fluorinated monoclinic HfO2(-111), with 18.3 F per nm², surface F atom (bonded to 2 Hf; 3.3 Å below the adsorbate-free surface's top heavy atom) beside adsorbed atomic O, coverage 0.76 per nm² by r²SCAN on r²SCAN+rVV10 geometries (remark: the surface is metastable, as it has a lower form; a bond of the surface opens) -> F Bader charge (ground state) -0.76 e, q_Bader(F) with the core hole (hole charge included) -0.03 e
Ni (nickel), V_Ni–Ti_Ni, lowest-energy structure on the migration pathway by DFT-PBEsol (remark: the same calculation in RPBE missed its lab check) -> relaxation volume -0.5 Å³
anatase TiO2 (I41/amd), Mn on Ti's site, charge 0, spin 3/2, about D2d symmetry, nucleus: O with 1 Mn at 1.89 Å and 2 Ti at 1.94 to 1.95 Å, 1.89 Å from the atom with the most spin, mean of 2 alike by r²SCAN on HSE06 geometries (remark: in a test radical the isotropic part was over 25% off the all-electron value) -> a_iso(¹⁷O) -1.41 MHz, uniaxial hyperfine constant b of the oxygen-17 nucleus (A∥ = a + 2b) 2.84 MHz
an isolated pair of neutral Y and Sn atoms, lowest electronic state found, head-on collision, by centre-of-mass energy by scalar-relativistic CCSD(T) (remark: not checked against measurements) -> r_min at 1000 eV 0.696 Å, r_min at 3000 eV 0.4903 Å
Ga on Si's site near the interface of SiO2 on the polar faces of GaN, 3.8 Å into the amorphous SiO2 from interface 2, the N face, (000-1), of GaN against SiO2, at a site bonded to 4 O by hybrid DFT (HSE06) (remark: one site in one model) -> total spin magnetisation in charge state -1 0.00 μ_B, d(Ga–O), shortest bond of the Ga atom, q = -1 1.770 Å, atomic charge of Ga in the intrinsic atomic orbital basis, charge state -1 1.24 e
incoming C atom adsorbed on Mo(321) with 9.0 C per nm² already on the surface, surface cell area 1.11 nm² by RPBE//rev-vdW-DF2 (remark: the same calculation in rev-vdW-DF2 missed its lab check on clean surfaces; the surface itself rearranges; the search may have missed a lower arrangement of the layer; may include a further rebuilding of the surface) -> energy of formation from CH4(g) and H2(g) 1.18 eV, weakening of adsorption relative to the clean surface (positive if weaker) -0.16 eV
Au_Ni substitutional defect in amorphous Ni50Ta50, averaged over the different sites by RPBE on r²SCAN geometries (remark: the same calculation in r2SCAN missed its lab check; a learned potential made the glass; only 2 sites gave a value; sites were chosen for an easy hop of the host's atom) -> vacancy-assisted diffusion activation energy measured from the Ni self-diffusion value (difference of migration barriers, less the binding to the vacancy) -0.22 eV
hydroxylated α-quartz SiO2(0001) (9.7 geminal OH/nm²), C atom (in C4H12N, which has no bond to the surface; bonded to 3 H and C; one of 2 alike) of reacted HNEt2 (turned into C4H12N (with H from the slab, with no bond to the surface)), areal coverage of 0.70 per square nanometer by r²SCAN ΔSCF on r²SCAN+rVV10 geometries (remark: not checked against measurements; other products may be lower) -> core-level C 1s binding-energy shift (relative to C bonded to 3 H and C in gaseous HNEt2) 0.47 eV, initial-state part of the C 1s shift (relative to C bonded to 3 H and C in gaseous HNEt2) 1.28 eV, final-state (screening) part of the C 1s shift (relative to C bonded to 3 H and C in gaseous HNEt2) -0.81 eV
polar orthorhombic (Pca21) Hf0.5Zr0.5O2 with Mg on 3.12% of the cation sites and Ta on 6.25% of the cation sites, stress-free, one quasi-random Zr15Hf14Ta2MgO64 cell, uniform polarization reversal through the tetragonal structure by r²SCAN+rVV10 (remark: this method missed its lab check; real films switch at far lower fields) -> Ec,int from the path's maximum slope, forward direction 12.7 MV/cm, intrinsic coercive field from the maximum slope of the switching path, backward 13.9 MV/cm
ordered Hf0.5Zr0.5O2 (No. 7), Y_Zr–N_O, polar orthorhombic phase, Hf and Zr in alternate (001) planes, charge +1, spin 1/2, on the O site with 2 Hf and 1 Zr at a mean 2.11 Å, about C1 symmetry, nucleus: O with 2 Zr at 2.04 to 2.12 Å and 1 Hf at 2.20 Å, 2.61 Å from the atom with the most spin by PBEsol on HSE06 geometries -> a_iso(¹⁷O) -5.03 MHz, uniaxial hyperfine constant b of the oxygen-17 nucleus (A∥ = a + 2b) -5.94 MHz, ¹⁷O quadrupole coupling constant 1.15 MHz, local spin population from Voronoi analysis 0.038 electrons
hexagonal cadmium(II) sulfide, Mn_Cd by r²SCAN+rVV10 -> Q_Bader(Mn), q = +1 1.30 e, Q_Bader(Mn), q = 0 1.24 e
gas-phase dissociation ZrCl2(NEtMe) → ZrCl(NEtMe) + Cl by CCSD(T)//ωB97X-D3(BJ) (remark: not checked against measurements; a ground state's spin is unsure) -> bond cleavage energy at 0 K 5.46 eV
a-SiO2-coated a-InGaZnO4, O atom (bonded to 1 N at 1.47 Å, 1 Ga at 1.93 Å and 1 In at 2.25 Å; bonded to the added N; 1.6 Å into the amorphous InGaZnO4 from the interface) at an O vacancy with added N (charge +1; 0.3 Å into the amorphous InGaZnO4 from the interface) in a stack by PBEsol ΔSCF on HSE06 geometries (remark: atoms' shifts narrowly missed their lab check; one small model of the interface; includes a wider rearrangement of the stack) -> O 1s core-level shift with respect to the mean binding energy in the interior of a-InGaZnO4 without the defect 1.48 eV, ΔE_init(O 1s) relative to the mean binding energy inside defect-free a-InGaZnO4 1.09 eV, screening contribution to the O 1s binding-energy shift with respect to the average inside the a-InGaZnO4 without the defect 0.39 eV
a 4-atom Mn cluster on bare GaN(10-10), lowest form found, unreacted with the surface by r²SCAN+rVV10 (remark: this method missed its lab check; the intact adatom is only metastable; a much lower form may have been missed; the flat form isn't level) -> cluster binding energy per atom vs. separated adatoms on the surface (positive = bound) 0.25 eV, E_(N−1) + E1 − EN (adsorbed clusters and isolated adatom) 0.72 eV
Pr-doped, O-deficient tetragonal HfO2 (P42/nmc) with Pr on 18.8% of cation sites and compensating vacancies on 4.69% of O sites, unstressed, disorder represented by a single Hf26Pr6O61 quasirandom cell by DFT (LDA) (remark: not checked against measurements; the tetragonal cell is distorted, and is tetragonal only on average; nearer to cubic than to tetragonal) -> direction-averaged optical permittivity 5.06
Ca-substituted Ruddlesden-Popper Sr4Ti3O10 (1 Ca on Sr sites per 2 f.u.), P1 crystal, free of mechanical stress by r²SCAN+rVV10 (remark: not checked against measurements) -> maximum O displacement from the ideal position 0.26 Å
beta-Ga2O3 (C2/m), Mg on Ga's site next to Si on Ga's site, charge +1, spin 1/2, on the Ga site with 4 O at a mean 1.84 Å and the Ga site with 6 O at a mean 2.00 Å, about C1 symmetry, nucleus: O with 2 Ga at 1.92 to 2.09 Å and 1 Mg at 2.14 Å, with the most spin by hybrid DFT (HSE06) -> spin-up minus spin-down p occupation in the atom's PAW sphere 0.698 electrons
S/NiSi(010) (coverage 14.2 atoms nm⁻², clean starting surface, Pnma cell with b shortest), reaction S(g) → S(surface), 1.13 nm² surface cell by rev-vdW-DF2//r²SCAN+rVV10 (remark: not checked against measurements; a rebuilt layer, which a real surface needn't reach; the starting surface has a lower form) -> mean energy of reaction for building up this coverage from zero -4.30 eV
formation of surface-bound Al(acac) and one Cl adatom from Al(acac)Cl adsorbed on the Al/Ru-terminated (110) facet of RuAl, acac: acetylacetonate by RPBE//rev-vdW-DF2 (remark: the top lies below the separated reactants or products) -> forward barrier Ea,fwd, referenced to the adsorbed reactant -0.52 eV
amorphous Ga-Zn mixed oxide with a molar Ga-to-Zn ratio of 1:5, O atom (bonded to 1 Ga and 3 Zn; 2.79 Å from the defect) at an O vacancy (charge 0; the missing O was bonded to 4 Zn; nearest metals Zn at 1.5 Å, Zn at 1.7 Å, Zn at 2.4 Å, Zn at 2.9 Å and Zn at 3.0 Å) by DFT (r2SCAN) (remark: not checked against measurements; a learned potential made the glass; includes a lasting rearrangement of the glass; with the core hole its sign may differ) -> initial-state O 1s core-level binding energy shift relative to the O average in the defect-free film 0.43 eV, O 1s BE shift (initial state only, same atom, defective minus pristine) 0.13 eV
a Si dangling bond (backed by three Si) with added CH3 near the interface of SiO2 on Si0.75Ge0.25(001) strained to Si, 0.8 Å into the Si0.75Ge0.25 from interface 2 by DFT (r2SCAN) (remark: one site in one model; the site was built around H, so may be tight; a lower structure may be missing; its depth differs with its charge; not checked against measurements) -> passivation reaction energy (negative if exothermic) exchanging atoms with graphite and H2 molecules (Fermi level at mid-gap of Si0.75Ge0.25) -1.24 eV, reaction energy of passivation by CH4 with 1/2 H2 released (negative if exothermic), EF at mid-gap of Si0.75Ge0.25 0.00 eV
amorphous Ga-Zn oxide (Ga:Zn = 1:1), O atom (bonded to 1 Ga and 2 Zn at 1.81 to 1.98 Å), defect-free, quenched sample 4 by r²SCAN with semicore states (remark: such values missed their lab check; a learned potential made the glass) -> ¹⁷O quadrupolar coupling constant C_Q 5.25 MHz
bare TiC(100), ordered monolayer of the phosphonic acid C12H27O3P (R-PO(OH)2 → RPO3H* + ½ H2, R = dodecyl), 3.06 molecules per nm², 2 per cell by r²SCAN+rVV10 on rev-vdW-DF2 geometries (remark: this kind of calculation missed its lab check; such changes were mostly too negative) -> work function change upon coating -0.20 eV
wurtzite AlN(0001) capacitor with Ru(0001) electrodes under short-circuit boundary conditions, 8 cation planes thick, hcp Ru strained to fit the film, abrupt single-domain model, with 2/3 N added for each outermost cation at its top interface, polarized away from the top interface, at the interface that the polarization points toward by r²SCAN+rVV10 (remark: not checked against measurements) -> number of contacts per unit area between film Al and electrode Ru atoms 24.0 per nm², d_min(Al_film–Ru_electrode) 2.58 Å, avg. contact length, film Al to electrode Ru 2.83 Å
CH3OH* → CH3* + OH* over Ru(10-15) precovered with 1,3-cyclohexadiene at 1.2 nm⁻², 1.69 nm² cell, chd: 1,3-cyclohexadiene by RPBE//rev-vdW-DF2 (remark: not checked against measurements) -> ΔE of reaction with adsorbates at infinite separation -1.11 eV
heavily doped Si (Fd-3m) with Be substituting for 1.56% of the host atoms (7.7×10²⁰ cm⁻³), periodic neutral impurities, r2SCAN lattice of the undoped host, spin-orbit coupling neglected by LAK on r²SCAN geometries (remark: not checked against measurements) -> doping-induced shift of the lowest sublevel of the split valence band edge -0.639 eV, spectral weight of the lowest sublevel of the split valence band edge 10 %, valence band edge shift due to doping (second split component from the bottom) 0.227 eV, spectral weight in the next-to-lowest level arising from valence band edge splitting 89 %
rearranged form of amorphous Al2O3 with OH, then modified (OH replaced by Cl: 5.4 per nm²), recoil ejection of AlCl from the surface, kick along the outward normal to the group fragment of 1 Al and 1 Cl as a whole with ligands that it shared with its neighbours, which has 3 Al-O and 1 Cl-Al bonds to the surface and whose Al lies 3.80 Å below the highest atom, 1.11 nm² cell at 0 K, one trajectory after a recoil of 28.84 eV by r²SCAN molecular dynamics (remark: a learned potential made the glass) -> rise of the fragment of 1 Al and 1 Cl (at 5.74 fs) 0.54 Å, rise of the fragment of 1 Al and 1 Cl (at 11.6 fs) 1.06 Å, rise of the fragment of 1 Al and 1 Cl (at 17.66 fs) 1.55 Å, rise of the fragment of 1 Al and 1 Cl (at 24 fs) 2.03 Å, rise of the fragment of 1 Al and 1 Cl (at 30.71 fs) 2.50 Å, rise of the fragment of 1 Al and 1 Cl (at 39.05 fs) 3.03 Å
glassy In2O3, O atom (bonded to 3 In; 2.69 Å from the defect) at an O vacancy holding one H (charge +1; as H on metal; the missing O was bonded to 4 In; nearest metals In at 2.2 Å, In at 2.3 Å, In at 2.3 Å, In at 2.6 Å and In at 3.9 Å) by HSE06 on r²SCAN geometries (remark: such values missed their lab check; a learned potential made the glass) -> ¹⁷O quadrupolar coupling constant C_Q -2.72 MHz
amorphous In-Zn mixed oxide with a molar In-to-Zn ratio of 1:1, O atom (bonded to 2 In and 2 Zn at 1.95 to 2.47 Å), pristine, quenched model 5 by LAK on r²SCAN geometries (remark: such values missed their lab check; a learned potential made the glass) -> ¹⁷O quadrupolar coupling constant C_Q 4.13 MHz
Ta_Mg-doped MgZnO2 (Pmc21) at 6.25% site fraction, 1.3×10²¹ Ta/cm³, ordered alloy, periodic array of neutral dopants, at the undoped r2SCAN lattice, site symmetry 1, no spin-orbit coupling by HSE06 on r²SCAN geometries (remark: this method missed its lab check; another form is close in energy, and other methods may prefer it) -> calculated Eg(charged) − Eg(neutral) for the undoped host with as many extra electrons in jellium -0.164 eV, blue shift of the absorption edge of the undoped host at the same electron concentration in jellium 0.994 eV, optical mass of the pristine host at the same free-electron density with compensating jellium 0.473 m_e, bare plasma energy of the jellium-doped host at the same electron density 1.96 eV
β-Si3N4(0001) with 6.0 Si-H and 6.0 NH per 100 Å², etch step (*N)2(*NH)SiH + HCl(g) → (*N)(*NH)SiHCl + *NH (HCl breaking the Si-N back bond (to *N)), 1.50 nm² surface cell by transition-state theory on HSE06-D3(BJ)//r²SCAN+rVV10 (remark: r2SCAN+rVV10 missed its lab check on barriers) -> log10(r/s⁻¹) for barrier crossing per vacant site from the gas at 1 Torr and 25 °C -14.7, log10(r/s⁻¹) for barrier crossing per vacant site from the gas at 1 Torr and 250 °C -7.3, log10(r/s⁻¹) for barrier crossing per vacant site from the gas at 1 Torr and 600 °C -3.4, base-10 logarithm of the first-order rate constant in s⁻¹ for reaction of the adsorbed reactant at 25 °C -10.5, base-10 logarithm of the first-order rate constant in s⁻¹ for reaction of the adsorbed reactant at 250 °C -0.9, base-10 logarithm of the first-order rate constant in s⁻¹ for reaction of the adsorbed reactant at 600 °C 4.2
C (carbon) (No. 227), Y_C, charge 0, spin 1/2, about Cs symmetry, nucleus: Y with 12 C at 1.94 to 2.65 Å, part of the defect, 1.94 Å from the atom with the most spin by DD-PBE0 on HSE06 geometries (remark: hardly checked against measurements for such a metal; the orbital term is left out, and may be large; the isotropic part lacks core polarization) -> isotropic part of the ⁸⁹Y hyperfine tensor 9.67 MHz, ⁸⁹Y dipolar hyperfine coupling constant T (A∥ = A_iso + 2T) -21.6 MHz